* alpha-aluminium oxide, V_O-C_O pair, net spin 0 μB at charge +2 and 1 μB at charge +1, in a metastable form at charge +2: r2SCAN + one-dimensional multiphonon theory with HSE06 coupling (remark: a lower electronic state was found; the carrier changes its orbital on the way; one vibration describes it poorly; such values missed their lab check badly, and real capture can be far faster) direct multiphonon capture cross-section at 300 K (hole capture at charge +1) 5.2e-21 cm²
* α-quartz germanium oxide in No. 152, V_Ge defect, net spin 0 μB at charge 0 and 1 μB at charge -1, in a metastable form at charge -1: HSE06 + one-dimensional multiphonon theory (remark: one charge is never the lowest (negative U); from an extrapolated curve; such values missed their lab check badly, and real capture can be far faster) direct multiphonon capture cross-section at 300 K (electron capture at charge 0) 1.2e-17 cm², direct multiphonon capture cross-section at 150 K (electron capture at charge 0) 1.8e-20 cm², direct multiphonon capture cross-section at 450 K (electron capture at charge 0) 1.5e-16 cm², direct multiphonon capture coefficient at 300 K (electron capture at charge 0) 2.2e-10 cm³/s, activation energy of the capture cross-section near 300 K (electron capture at charge 0) 0.19 eV
* 3C-SiC in F-43m, Mn on Si's site, net spin 2 μB at charge +1 and 3 μB at charge 0: HSE06 + one-dimensional multiphonon theory (remark: the carrier changes its orbital on the way; from an extrapolated curve; other routes probably dominate; such values missed their lab check badly, and real capture can be far faster) direct multiphonon capture cross-section at 300 K (electron capture at charge +1) 1.7e-16 cm², direct multiphonon capture cross-section at 150 K (electron capture at charge +1) 2.3e-16 cm², direct multiphonon capture cross-section at 450 K (electron capture at charge +1) 2e-16 cm², direct multiphonon capture coefficient at 300 K (electron capture at charge +1) 3.6e-09 cm³/s, activation energy of the capture cross-section near 300 K (electron capture at charge +1) 0.00 eV
* hexagonal La2O3 in P-3m1, Cr on La's site, net spin 1 μB at charge +2 and 2 μB at charge +1: r2SCAN + one-dimensional multiphonon theory with HSE06 coupling (remark: the host also self-traps holes; such values missed their lab check badly, and real capture can be far faster) direct multiphonon capture cross-section at 300 K (hole capture at charge +1) 3.4e-17 cm²
* magnesia in No. 225, Re_Mg defect, net spin 3 μB at charge +2 and 2 μB at charge +1: HSE06 + one-dimensional multiphonon theory (remark: from an extrapolated curve; other routes probably dominate; such values missed their lab check badly, and real capture can be far faster) direct multiphonon capture cross-section at 300 K (electron capture at charge +2) 3.3e-24 cm², direct multiphonon capture cross-section at 150 K (electron capture at charge +2) 4.1e-24 cm², direct multiphonon capture cross-section at 450 K (electron capture at charge +2) 5.5e-24 cm², direct multiphonon capture coefficient at 300 K (electron capture at charge +2) 6.4e-17 cm³/s, activation energy of the capture cross-section near 300 K (electron capture at charge +2) 0.02 eV
* ordered Hf0.5Zr0.5O2 in No. 7, Cr_Hf defect, net spin 3 μB at charge -1 and 4 μB at charge -2: DD-r2SCAN + one-dimensional multiphonon theory with HSE06 coupling (remark: from an extrapolated curve; such values missed their lab check badly, and real capture can be far faster) direct multiphonon capture cross-section at 300 K (electron capture at charge -1) 4.8e-17 cm²
* zinc-blende GaAs in F-43m, Os on Ga's site, net spin 0 μB at charge +1 and 1 μB at charge 0: DD-r2SCAN + one-dimensional multiphonon theory with HSE06 coupling (remark: other routes probably dominate; such values missed their lab check badly, and real capture can be far faster) direct multiphonon capture cross-section at 300 K (hole capture at charge 0) 6e-23 cm²
* diamond cubic elemental silicon, Sb_Si-Pt_Si pair, net spin 1 μB at charge 0 and 0 μB at charge -1: DD-r2SCAN + one-dimensional multiphonon theory with HSE06 coupling (remark: the spin is unsure; the carrier changes its orbital on the way; from an extrapolated curve; such values missed their lab check badly, and real capture can be far faster) direct multiphonon capture cross-section at 300 K (electron capture at charge 0) 7.5e-16 cm²
* rutile titania in No. 136, Pd_Ti defect, net spin 1 μB at charge +1 and 0 μB at charge 0: HISS + one-dimensional multiphonon theory with HSE06 coupling (remark: the same atoms are lower as another defect; depends on the cell's size; the host also self-traps holes; from an extrapolated curve; such values missed their lab check badly, and real capture can be far faster) direct multiphonon capture cross-section at 300 K (hole capture at charge 0) 1.2e-14 cm²
* quartz (silicon dioxide) in No. 154, Zr_Si-As_Si pair, net spin 0 μB at charge +1 and 1 μB at charge 0: HSE06 + one-dimensional multiphonon theory (remark: one charge is never the lowest (negative U); one vibration describes it poorly; such values missed their lab check badly, and real capture can be far faster) direct multiphonon capture cross-section at 300 K (hole capture at charge 0) 7e-19 cm², direct multiphonon capture cross-section at 150 K (hole capture at charge 0) 3.2e-19 cm², direct multiphonon capture cross-section at 450 K (hole capture at charge 0) 1.6e-18 cm², direct multiphonon capture coefficient at 300 K (hole capture at charge 0) 4e-12 cm³/s, activation energy of the capture cross-section near 300 K (hole capture at charge 0) 0.04 eV
* beta-trisilicon tetranitride, C_Si-C_Si pair, net spin 1 μB at charge +1 and 0 μB at charge 0, in a metastable form at charge +1: HISS + one-dimensional multiphonon theory with HSE06 coupling (remark: the pair isn't bound at some charges; such values missed their lab check badly, and real capture can be far faster) direct multiphonon capture cross-section at 300 K (hole capture at charge 0) 1.5e-14 cm²
* zinc-blende aluminium arsenide, Al_As defect, net spin 2 μB at charge 0 and 1 μB at charge -1: DD-r2SCAN + one-dimensional multiphonon theory with HSE06 coupling (remark: from an extrapolated curve; other routes probably dominate; such values missed their lab check badly, and real capture can be far faster) direct multiphonon capture cross-section at 300 K (electron capture at charge 0) 2.2e-22 cm², direct multiphonon capture cross-section at 300 K (hole capture at charge -1) 7.8e-23 cm²
* monoclinic HfO2 in P21/c, vacancy of O next to a vacancy of O, on the O site with 4 Hf neighbours at a mean 2.20 Å and the O site with 3 Hf neighbours at a mean 2.08 Å, net spin 1 μB at charge +1 and 0 μB at charge 0: DD-r2SCAN + one-dimensional multiphonon theory with HSE06 coupling (remark: other routes probably dominate; depends on where the coupling is taken; such values missed their lab check badly, and real capture can be far faster) direct multiphonon capture cross-section at 300 K (electron capture at charge +1) 6.1e-19 cm²
* cubic indium(III) phosphide in No. 216, Ni_In defect, net spin 3 μB at charge 0 and 2 μB at charge -1: HISS + one-dimensional multiphonon theory with HSE06 coupling (remark: a lower electronic state was found; a real capture probably passes through an excited state; the carrier changes its orbital on the way; other routes probably dominate; such values missed their lab check badly, and real capture can be far faster) direct multiphonon capture cross-section at 300 K (hole capture at charge -1) 8.6e-15 cm²
* wurtzite gallium(III) nitride in No. 186, Zn_Ga-Li_Ga pair, net spin 1 μB at charge -2 and 0 μB at charge -3: HISS + one-dimensional multiphonon theory with HSE06 coupling (remark: the pair isn't bound at some charges; other routes probably dominate; depends on where the coupling is taken; such values missed their lab check badly, and real capture can be far faster) direct multiphonon capture cross-section at 300 K (electron capture at charge -2) 2.3e-21 cm²
* 2H-aluminium nitride, V_N-Ca_Al pair, net spin 1 μB at charge -1 and 0 μB at charge -2: DD-r2SCAN + one-dimensional multiphonon theory with HSE06 coupling (remark: a lower electronic state was found; depends on where the coupling is taken; such values missed their lab check badly, and real capture can be far faster) direct multiphonon capture cross-section at 300 K (electron capture at charge -1) 8.7e-19 cm²
* cubic diamond (carbon), B_i defect, net spin 0 μB at charge -1 and 1 μB at charge -2, in a metastable form at charge -1: HISS + one-dimensional multiphonon theory with HSE06 coupling (remark: the same atoms are lower as another defect; a lower electronic state was found; such values missed their lab check badly, and real capture can be far faster) direct multiphonon capture cross-section at 300 K (electron capture at charge -1) 4.9e-19 cm²
* tetragonal strontium titanium oxide in No. 140, Co_Ti defect, net spin 3 μB at charge 0 and 4 μB at charge -1, in a metastable form at charge 0: r2SCAN + one-dimensional multiphonon theory with HSE06 coupling (remark: a lower electronic state was found; the spin is unsure; depends on the cell's size; may include a distortion of the host itself; other routes probably dominate; such values missed their lab check badly, and real capture can be far faster) direct multiphonon capture cross-section at 300 K (hole capture at charge -1) 5.9e-16 cm²
* rutile stannic oxide in No. 136, V_O defect, net spin 1 μB at charge +1 and 0 μB at charge 0: r2SCAN + one-dimensional multiphonon theory with HSE06 coupling (remark: near or past the s-wave limit, so it only shows fast capture; such values missed their lab check badly, and real capture can be far faster) direct multiphonon capture cross-section at 300 K (electron capture at charge +1) 2.7e-13 cm²
* cubic boron nitride, C_N defect, net spin 0 μB at charge +1 and 1 μB at charge 0: HISS + one-dimensional multiphonon theory with HSE06 coupling (remark: near or past the s-wave limit, so it only shows fast capture; such values missed their lab check badly, and real capture can be far faster) direct multiphonon capture cross-section at 300 K (hole capture at charge 0) 4.1e-14 cm²
* indium gallium zinc oxide in No. 10, V_Zn-Al_Ga pair, with its cations ordered, net spin 1 μB at charge -1 and 0 μB at charge -2: HISS + one-dimensional multiphonon theory with HSE06 coupling (remark: one charge is never the lowest (negative U); the carrier changes its orbital on the way; such values missed their lab check badly, and real capture can be far faster) direct multiphonon capture cross-section at 300 K (electron capture at charge -1) 1.7e-19 cm²
* CuAu-I ordered InGaAs2 in P-4m2, As on Ga's site, net spin 1 μB at charge +1 and 0 μB at charge 0: HSE06 + one-dimensional multiphonon theory (remark: such values missed their lab check badly, and real capture can be far faster) direct multiphonon capture cross-section at 300 K (electron capture at charge +1) 5e-14 cm², direct multiphonon capture cross-section at 150 K (electron capture at charge +1) 1e-13 cm², direct multiphonon capture cross-section at 450 K (electron capture at charge +1) 3.2e-14 cm², direct multiphonon capture coefficient at 300 K (electron capture at charge +1) 3e-06 cm³/s, activation energy of the capture cross-section near 300 K (electron capture at charge +1) -0.03 eV
* ZnTe in F-43m, interstitial H, net spin 0 μB at charge +1 and 1 μB at charge 0: HSE06 + one-dimensional multiphonon theory (remark: one charge is never the lowest (negative U); such values missed their lab check badly, and real capture can be far faster) direct multiphonon capture cross-section at 300 K (electron capture at charge +1) 9.7e-14 cm², direct multiphonon capture cross-section at 150 K (electron capture at charge +1) 2.3e-13 cm², direct multiphonon capture cross-section at 450 K (electron capture at charge +1) 5.6e-14 cm², direct multiphonon capture coefficient at 300 K (electron capture at charge +1) 3.3e-06 cm³/s, activation energy of the capture cross-section near 300 K (electron capture at charge +1) -0.03 eV
* hafnon (hafnium orthosilicate), N_O defect, net spin 1 μB at charge +2 and 0 μB at charge +1, in a metastable form at charge +2: HISS + one-dimensional multiphonon theory with HSE06 coupling (remark: one charge is never the lowest (negative U); the same atoms are lower as another defect; the spin is unsure; such values missed their lab check badly, and real capture can be far faster) direct multiphonon capture cross-section at 300 K (hole capture at charge +1) 3e-18 cm²
* cubic indium sesquioxide, N_O defect, net spin 0 μB at charge +5 and 1 μB at charge +4: HSE06 + one-dimensional multiphonon theory (remark: it has rearranged away from the named sites; an unsure charge correction; the same atoms are lower as another defect; from an extrapolated curve; other routes probably dominate; depends on where the coupling is taken; such values missed their lab check badly, and real capture can be far faster) direct multiphonon capture cross-section at 300 K (electron capture at charge +5) 2.4e-16 cm², direct multiphonon capture cross-section at 150 K (electron capture at charge +5) 7.4e-17 cm², direct multiphonon capture cross-section at 450 K (electron capture at charge +5) 6.3e-16 cm², direct multiphonon capture coefficient at 300 K (electron capture at charge +5) 6.1e-09 cm³/s, activation energy of the capture cross-section near 300 K (electron capture at charge +5) 0.06 eV
* zinc-blende SiGe in F-43m, Ir on Si's site, an ordered alloy, net spin 0 μB at charge +1 and 1 μB at charge 0: HSE06 + one-dimensional multiphonon theory (remark: other routes probably dominate; such values missed their lab check badly, and real capture can be far faster) direct multiphonon capture cross-section at 300 K (hole capture at charge 0) 7.4e-20 cm², direct multiphonon capture cross-section at 150 K (hole capture at charge 0) 7.7e-23 cm², direct multiphonon capture cross-section at 450 K (hole capture at charge 0) 2.5e-18 cm², direct multiphonon capture coefficient at 300 K (hole capture at charge 0) 1.3e-12 cm³/s, activation energy of the capture cross-section near 300 K (hole capture at charge 0) 0.24 eV
* wurtzite zinc(II) oxide in No. 186, V_O-In_Zn pair, net spin 0 μB at charge +3 and 1 μB at charge +2, in a metastable form at charge +3: r2SCAN + one-dimensional multiphonon theory with HSE06 coupling (remark: one charge is never the lowest (negative U); the pair isn't bound at some charges; one charge would lose its carrier to a band; from an extrapolated curve; near or past the s-wave limit, so it only shows fast capture; such values missed their lab check badly, and real capture can be far faster) direct multiphonon capture cross-section at 300 K (electron capture at charge +3) 5.8e-13 cm²
* monoclinic gallia, V_Ga-Ca_Ga pair, on the Ga site with 4 O neighbours at a mean 1.84 Å and the Ga site with 6 O neighbours at a mean 2.00 Å, net spin 1 μB at charge +1 and 2 μB at charge 0: HSE06 + one-dimensional multiphonon theory (remark: the same atoms are lower as another defect; the spin is unsure; may be a broken-symmetry spin state; the carrier's state changes on the way, so the curve is extrapolated; from an extrapolated curve; other routes probably dominate; such values missed their lab check badly, and real capture can be far faster) direct multiphonon capture cross-section at 300 K (electron capture at charge +1) 1.2e-21 cm², direct multiphonon capture cross-section at 150 K (electron capture at charge +1) 9.4e-23 cm², direct multiphonon capture cross-section at 450 K (electron capture at charge +1) 1.7e-20 cm², direct multiphonon capture coefficient at 300 K (electron capture at charge +1) 2.6e-14 cm³/s, activation energy of the capture cross-section near 300 K (electron capture at charge +1) 0.15 eV
* diamond-cubic germanium in No. 227, P_Ge-C_Ge pair, net spin 1 μB at charge 0 and 0 μB at charge -1: r2SCAN + one-dimensional multiphonon theory with HSE06 coupling (remark: the pair isn't bound at some charges; such values missed their lab check badly, and real capture can be far faster) direct multiphonon capture cross-section at 300 K (electron capture at charge 0) 3.7e-15 cm²